Simulation summary

Calculations on a film of β-Mo2N(001) on monoclinic HfTe3(001) with r2SCAN+rVV10 yield a W_sep of 1.61 J m⁻², a minimum distance across the interface d_min of 2.80 angstrom and a contact potential difference of -1.09 eV.
Calculations on a film of cubic TiN(100) on orthorhombic SrHfO3(010) with r2SCAN+rVV10 (remark: this method failed a lab check: work of separation) yield a W_sep of 2.41 J m⁻².
With r2SCAN+rVV10, we obtain for a film of tetragonal Ba2Nb5O9(001) on trirutile ZnSb2O6(100) a minimum distance across the interface d_min of 1.78 angstrom and an interface dipole of -3.11 eV.
With r2SCAN+rVV10, we obtain for a film of rock-salt MgO(100) on tetragonal NaMgAs(001) a W_sep of 0.393 J m⁻², a minimum distance across the interface d_min of 2.46 angstrom and an interface dipole of 0.0643 eV.
With r²SCAN, we obtain for WZrSi (P4/nmm) a mean atomic volume of 17 A^3/atom.
With r²SCAN, we obtain for MnSc3O (Pm-3m) a max. atomic moment of 4.35 μB, a saturation magnetization of 0.51 T, a magnitude of the spin polarization at the Fermi level of 66 % and a ferromagnetic stabilization energy relative to the lowest competing magnetic order of 123 meV per magnetic atom.
Calculations on CdS0.375Se0.5625Te0.0625/CdxMg1−xSe (x = 0.375) grown on ZnTe(001) with HSE06 with spin–orbit coupling yield an electron barrier from CdS0.375Se0.5625Te0.0625 into Cd0.375Mg0.625Se of 0.652 eV, a hole barrier from CdS0.375Se0.5625Te0.0625 into Cd0.375Mg0.625Se of 0.431 eV, a calculated band gap Eg of CdS0.375Se0.5625Te0.0625 of 1.43 eV and a calculated band gap Eg of Cd0.375Mg0.625Se of 2.51 eV.
Calculations on hexagonal InN(0001)A/rhombohedral Bi2Se3(0001) with r2SCAN+rVV10 with HSE06 band edges yield a hole barrier from InN into Bi2Se3 of -0.678 eV and an electron barrier from Bi2Se3 into InN of -0.215 eV.